compound  space group  theory  atomic volume [Å³/atom]
Na2Mg2WO6  C2/m  r2SCAN  11.7
MnGdSbO<sub>6</sub>  P312, No. 149  r²SCAN+U  12.4
C<sub>7</sub>H<sub>14</sub>ClNS<sub>2</sub>Sn  P-1, No. 2  r²SCAN+rVV10  10.9
AuNi<sub>2</sub>Y<sub>3</sub>  P4/mmm, No. 123  r2SCAN  20.4
MoMgLa<sub>2</sub>O<sub>6</sub>  P-1, No. 2  r²SCAN+U  12.7
C<sub>14</sub>H<sub>11</sub>NO<sub>2</sub>  P-1, No. 2  r²SCAN+rVV10  8.7
Sn<sub>4</sub>Cu<sub>9</sub>Eu  I4/mcm, No. 140  r2SCAN  16.3
Ni<sub>2</sub>Ti<sub>3</sub>  Pmmm, No. 47  r2SCAN  14.1
CrLi<sub>2</sub>O<sub>3</sub>  C2/c, No. 15  r²SCAN+U  9.9
Sn<sub>3</sub>InCa<sub>3</sub>  C2/m, No. 12  r2SCAN  29.4
VAm<sub>2</sub>MgO<sub>6</sub>  C2/m, No. 12  r²SCAN+U  11.6
InMg<sub>2</sub>Y  F-43m, No. 216  r2SCAN  24.0